When a struck As lattice atom in ordered In₀.₅Ga₀.₅As (CuAu-ordered ZB, first shell 2 Ga and 2 In, 144 atoms per supercell, 0 K, recoil direction [1 -0.03 0.14], 47° off the closest bond, b = 1.8 Å from the Ga atom 4.5 Å downstream) is calculated with r2SCAN molecular dynamics (remark: not checked against measurements; from the kinematics of one head-on collision with a free atom), the minimum Xe ion energy to give the threshold recoil (for any lasting damage) is 12.3 eV and the minimum electron energy to give the threshold recoil (for any lasting damage) is 301 keV.
We ran HISS on N on O's site next to Ta on Hf's site in monoclinic HfO2 (space group P21/c) (on the O site with 3 Hf neighbours at a mean 2.08 Å, net spin 1 μB at charge +3 and 0 μB at charge +2, in a metastable form at charge +2) (remark: one charge is never the lowest (negative U); the pair isn't bound at some charges; such values missed their lab check) and found that its relaxation energy (charge +3, from the geometry of charge +2) is 1.41 eV, its Huang Rhys factor (charge +3, from the geometry of charge +2) is 37, its effective phonon energy (charge +3, along the +3/+2 configuration coordinate) is 33 meV, its relaxation energy (charge +2, from the geometry of charge +3) is 1.38 eV, its Huang Rhys factor (charge +2, from the geometry of charge +3) is 37 and its effective phonon energy (charge +2, along the +3/+2 configuration coordinate) is 33 meV.
We ran r²SCAN on Ni_Si at the coincidence-site-lattice interface between Si-terminated NiSi₂(111) and N-terminated TiN(111) (ground-state site, one antisite per 0.88 nm² of interface, 7:12 surface-cell match, rotation angle 10.9°, TiN under -2.8% and -2.8% in-plane strain) (remark: an idealized interface, with no sites tried inside the TiN) and found that its shortest Ni-Si distance from the antisite atom is 2.25 Å, its shortest Ni-Ni distance from the antisite atom is 2.35 Å, its shortest Ni-N distance from the antisite atom is 3.10 Å, its Bader charge of the Ni antisite atom is -0.29 e and its Voronoi volume of the Ni antisite atom is 12.9 Å³.
We ran ωB97M-V/C-PCM//B3LYP-D4 on Si-O bond breaking by HF(aq) plus H₃O⁺(aq) in SiO₂ modeled as a Si(OSiH₃)₂F-OSiH₃ cluster (reactants plus 3 explicit H2O, preformed etchant complex conc. 1 M, associative mechanism) (remark: this method missed its lab check; in ωB97M-V/SMD it lies below a neighboring minimum, so is no barrier from that side) and found that its Gibbs energy of the second transition state relative to the separated reactants (H transfer, 25 °C) is 71.2 kJ/mol.
We ran transition-state theory with Eckart tunneling on r2SCAN-D4//ωB97X-D3(BJ) on the reaction of BBr₃ with (CH₃)₃CNH₂ to form BBr₂NHC(CH₃)₃ and HBr in the gas phase (remark: the same calculation in ωB97M-V missed its lab check on rates; overstated, as the saddle lies below the reactants) and found that its log10 of the rate constant in cm³ molecule⁻¹ s⁻¹ (100 °C, high-pressure limit) is -12.2, its log10 of the rate constant in cm³ molecule⁻¹ s⁻¹ (200 °C, high-pressure limit) is -12.9, its log10 of the rate constant in cm³ molecule⁻¹ s⁻¹ (300 °C, high-pressure limit) is -13.3 and its log10 of the rate constant in cm³ molecule⁻¹ s⁻¹ (400 °C, high-pressure limit) is -13.6.
We ran r2SCAN ΔSCF on r2SCAN+rVV10 geometries on an O atom (bonded to C and Si; accepting an H bond from O) of intact adsorbed Si(nPr)(OMe)3 on hydroxylated anatase TiO2(001), with 4.7 terminal OH per nm² (coverage 0.78 per nm²) (remark: not checked against measurements; the real surface's full reconstruction is left out) and found that its core-level O 1s binding-energy shift (relative to O bonded to C and Si in gaseous Si(nPr)(OMe)3) is -0.12 eV, its initial-state part of the O 1s shift (relative to O bonded to C and Si in gaseous Si(nPr)(OMe)3) is 1.24 eV and its final-state (screening) part of the O 1s shift (relative to O bonded to C and Si in gaseous Si(nPr)(OMe)3) is -1.36 eV.
We ran HSE06 on a Mg–Zr defect pair (Mg_{Al}–Zr_{Al}) in sapphire (alumina) (charge +1, spin 1/2, about C1 symmetry, nucleus: Zr with 6 O at 1.98 to 2.18 Å, part of the defect, 4.33 Å from the atom with the most spin) (remark: the isotropic part is numerically unsure by about 3 MHz; the isotropic part lacks core polarization) and found that its principal ⁹¹Zr hyperfine value (smallest in size) is -0.19 MHz, its principal ⁹¹Zr hyperfine value (middle in size) is -0.24 MHz and its principal ⁹¹Zr hyperfine value (largest in size) is -1.19 MHz.
When the gas-phase silylation Mo((CH3)3CN)2Cl2 + SiH4 → Mo((CH3)3CN)2(SiH3)Cl + HCl is calculated with ωB97M-V//ωB97X-D3(BJ) (remark: not checked against measurements), the activation enthalpy at 298 K (from separated reactants, singlet path) is 133.1 kJ/mol.
When W on In's site next to interstitial O in InGaZnO4 (space group P2/m) (with its cations ordered, on the In site with 6 O neighbours at a mean 2.19 Å, net spin 1 μB at charge +2 and 0 μB at charge +1, in a metastable form at charge +2) is calculated with DD-r2SCAN + one-dimensional multiphonon theory with HSE06 coupling (remark: one charge is never the lowest (negative U); the carrier changes its orbital on the way; other routes probably dominate; such values missed their lab check badly, and real capture can be far faster), the direct multiphonon capture cross-section at 300 K (electron capture at charge +2) is 2.1e-17 cm².
When a surface Zr atom (bonded to 4 O, and to Cl of the adsorbate; 0.9 Å below the adsorbate-free surface's top heavy atom) beside reacted SiMe3Cl (split into C3H9Si (on O) and Cl (on Zr)) on clean (001) face of ZrO₂ in the monoclinic phase (θ = 0.93 nm⁻²) is calculated with HSE06 ΔSCF on r2SCAN+rVV10 geometries (remark: its lab check passed, but had no case like this; the surface is metastable, as it has a lower form; its calibration, in a metal, may not carry over; other products may be lower; less sure for a transition metal in a compound), the core-level Zr 3d5/2 binding energy (from the vacuum level of the adsorbate-free surface, calibrated to one measured line) is 187.23 eV.
When 6-atom tin cluster on the (111) surface of platinum (unreacted with the surface) is calculated with RPBE (remark: the same calculation in r2SCAN+rVV10 missed its lab check; a larger cell may hold a lower, longer shape), the energy of the heaped or upright form less the flat-lying form is 1.51 eV.
When CH3CH2I adsorbed on Rh(111) precovered with 3.0 PF3 per nm² (1.01 nm² cell) is calculated with rev-vdW-DF2 (remark: this method missed its lab check on clean surfaces), the adsorption energy (negative if bound) is -1.43 eV and the change in adsorption energy from the clean surface (positive if weaker) is -0.09 eV.
When Zn on Ga's site next to a vacancy of As in zinc-blende GaAs (space group F-43m) (net spin 0 μB at charge 0 and 1 μB at charge -1, in a metastable form at charge 0) is calculated with HISS (remark: one charge is never the lowest (negative U)), the mass-weighted displacement ΔQ between the charge states (0/-1) is 5.01 amu^½ Å and the largest displacement of an atom between the charge states (0/-1) is 0.55 Å.
When an In atom (neighbours O at 1.99, 2.02, 2.07 and 2.08 Å; nearest metal In at 3.25 Å; 2.17 Å from the defect) at an O vacancy (charge +2; the missing O was bonded to 3 In; nearest metals In at 1.9 Å, In at 2.0 Å, In at 2.2 Å, In at 3.7 Å and In at 3.9 Å) in a-InZnO (In:Zn = 5:1) is calculated with r2SCAN ΔSCF (remark: not checked against measurements; a learned potential made the glass; without the cell's charged background, about 0.2 eV higher per unit of positive charge), the core-level In 3d binding-energy shift (relative to its element's mean in the defect-free film) is 0.44 eV.
We ran harmonic transition-state theory on rev-vdW-DF2 on the surface step SiHCl₃* → SiCl₃* + H* on the Si-terminated (011) facet of MnP-structured RhSi (axis convention b < a < c) at 12.6 Si/nm² precoverage (cell cross-section 1.58 nm^2) (remark: this method missed its lab check on clean surfaces' barriers; the search may have missed a lower arrangement of the layer; may be too fast, as any rise to the separated fragments isn't counted) and found that its log10 of the forward rate constant in s⁻¹ (200 °C) is 8.9, its log10 of the forward rate constant in s⁻¹ (300 °C) is 9.4, its log10 of the forward rate constant in s⁻¹ (400 °C) is 9.8 and its log10 of the reaction probability per collision from the gas (300 °C) is -3.0.
When H₃O⁺-mediated hydrolytic cleavage of the Si–Si bond in the silicon model cluster Si(SiH₃)₂F-SiH₃ in aqueous acid (3 additional explicit water molecules, 1 M etchant, associative mechanism) is calculated with ωB97M-V/SMD//B3LYP-D4 (remark: this method missed its lab check; no saddle was found, so a constrained structure stands in for it; probably too high, as the hydronium must stay beside the bond), the Gibbs energy of the first transition state relative to the separated reactants (Si-O forms, 25 °C) is 104.3 kJ/mol.
We ran r2SCAN on r2SCAN+rVV10 geometries on a Si atom (bonded to 4 Ta of the surface) of reacted Si2Cl6 (split into ClSi (on Ta), 5 × Cl (on Ta) and Si (on Ta)) on bare Ta(110) (coverage 0.81 per nm²) (remark: other products may be lower) and found that its Bader charge of Si (ground state) is -0.61 e, its Bader charge of Si (with the core hole, counting its charge) is -1.02 e and its adsorbate's gain of Bader electrons with the core hole (which overstates the charge transfer) is 1.35.
We ran rev-vdW-DF2 on SiH₃SiHSiH₃(ads) on Mo₃Si(110) with Si termination and a precoverage of 8.9 Si/nm² (cell cross-section 1.35 nm^2) and found that its shortest bond from adsorbate Si to surface Si is 2.34 Å, its longest Si-H bond length within the adsorbate is 1.50 Å and its Si-Si bond length within the adsorbate is 2.35 Å.
We ran ωB97X-D3(BJ) on the homogeneous gas reaction in which Sc(CH₃)Br₂ and Al(CH₃)₃ swap ligands to yield Sc(CH₃)₂Br and Al(CH₃)₂Br and found that its reaction entropy at 298 K and 1 bar is 19.0 J/(mol K) and its zero-point contribution to the reaction enthalpy is -3.5 kJ/mol.
When gaseous In(iPr)3 (name: triisopropylindium) is calculated with binary-encounter-Bethe (BEB) theory on Hartree-Fock orbitals with an ωB97M-V threshold (remark: this method missed its lab check), the peak total electron-impact ionization cross section is 29.3 Å².
When F on O's site in amorphous In-Ga-Zn oxide (In:Ga:Zn = 3:1:1) (at an O site originally bonded to In at 2.06 Å, In at 2.06 Å, In at 2.17 Å) is calculated with HSE06 (remark: a learned potential made the glass; not checked against measurements; one site in one model; one of its charges may have a lower form; it settled at another place or with other bonds; includes a lasting rearrangement of the glass), the transition level below conduction band (+1/-1) is -0.58 eV.
When H₂PO₄⁻-mediated Si–N bond scission in the SiCN model cluster Si(CH₃)₂(NH₂)-NHSiH₃ in water (3 additional explicit water molecules, 1 M etchant, associative mechanism) is calculated with PBE0-D3(BJ)/SMD//B3LYP-D4 (remark: this method missed its lab check; the change with temperature is unreliable; ωB97M-V's Si-N barriers are far below those from measured etch rates), the log10 of the Eyring rate per bond in s⁻¹ (80 °C, 1 mol/L of etchant) is 4.9 and the log10 of the Eyring rate per bond in s⁻¹ (160 °C, 1 mol/L of etchant) is 4.6.
When the band of the skeletal bend at N bonded to two C and Si (mixed with the skeletal bend at Si bonded to two C, N and O; rock of CH3 bonded to C; one mode per cell) at the reacting site after the step O-H* + SiMe3(NEt2) → O-SiMe2(NEt2)* + CH4 on α-cristobalite SiO₂(101) surface with 4.9 single silanol groups per nm² (supercell cross-section 1.6 nm²) is calculated with rev-vdW-DF2 (remark: such values missed their lab check in r2SCAN+rVV10; the product may have lower forms), the harmonic wavenumber is 502 cm-1.
We ran HSE06-D3(BJ)//r2SCAN+rVV10 on the reaction H2(g) + C2H5* → H* + C2H6(g) (exchange with a surface group; the molecule's H atom bonds to the surface group's C atom, and the rest of the molecule stays on the surface) at a surface Ga atom on otherwise clean GaN(11-20) surface (co-adsorbed H on an adjacent N, slab supercell with 1.14 nm² surface area per side) (remark: not checked against measurements) and found that its adsorption energy before reaction (negative if bound) is -0.21 eV, its reaction energy (from the separated reactants to the separated products) is 0.32 eV, its reaction energy (from the separated reactants to the separated products, at the best site found) is -0.27 eV and its reaction energy (from the separated reactants to the adsorbed products, before desorption) is -0.14 eV.